DFT results

- orthorhombic LiGaSSe (I2_12_12_1), -2% (010) biaxial strain: HSE06 theoretical minimum vertical band gap 3.717 eV, energy relative to the unstrained structure 3.790 meV atom⁻¹, average in-plane normal stress (+ tensile, − compressive) -1.435 GPa
- hexagonal Cs3AsO4 (cesium arsenate) (P6_3): HSE06 lowest ω_opt(Γ) (< 0 if imaginary) 27.70 cm-1
- tetragonal FeCo4Ge3 (P4/mmm): rev-vdW-DF2 (remark: doubtful: it includes the strain energy of another functional's geometry) enthalpy of formation -0.04 eV per atom
- trigonal Mo2CrS2Se4 (P3m1): rVV10 (remark: not the ground state; doubtful) enthalpy of formation -0.60 eV per atom
- MgHgBeS3 (Imm2): PBEsol cell volume per atom 20.2 Å^3/atom
- FeCu2Ga4 (I4/mmm): LDA (remark: doubtful: it includes the strain energy of another functional's geometry) enthalpy of formation -0.09 eV per atom
- trigonal Ga3AlN2P2 (P3m1): PBEsol mean density of states in a window of roughly ±0.2 eV centred on EF 0.091 states/eV per atom, modulus of rigidity (Hill average) 53.72 GPa, Hill-averaged Young's modulus 138.8 GPa, C11 171.8 GPa, C12 80.30 GPa, C13 61.84 GPa
- tetragonal Ti2ZnAl (I4/mmm): PBEsol+DMFT maximum long-time d-shell magnetic moment in the paramagnetic phase 0.380 μ_B, largest instantaneous d-shell magnetic moment 1.707 μ_B, quasiparticle mass enhancement factor m*/mb 1.431
- monoclinic As4SeS3Br4 (Cm): rVV10 cell volume per atom 26.3 Å^3/atom
- monoclinic IrSnS (P2_1/c): SOGGA11 (remark: doubtful) hole conductivity effective mass (directional harmonic mean) 0.425 mₑ
- trigonal VWS3Se (P3m1), in the TaWS3Se lattice: v2-sregTM mean density of states in a window of roughly ±0.2 eV centred on EF 0.198 states/eV per atom, spin polarization near the Fermi level -66.36 %, highest spin moment of any atom 0.900 μ_B
- tetragonal BiGaO2S (P4mm): AFQMC E_coh per atom 4.182 eV per atom
- tetragonal GaAl2As3 (I-4m2): GFN1-xTB (tight binding) cell volume per atom 22.4 Å^3/atom
- ScY3Ag2 (P4/mmm): r2SCAN resistivity ρ at 300 K 54.8 μΩ-cm
- rhombohedral Y2AsTe (R3m): HSE06 mean density of states in a window of roughly ±0.2 eV centred on EF 0.445 states/eV per atom, mean magnitude of the group velocity on the Fermi surface 4.439 10⁵ m/s
- tetragonal Ca2PtPd (P4/mmm): HSE06 (remark: without LO-TO splitting) maximum zone-center phonon frequency (no LO-TO splitting) 283 cm-1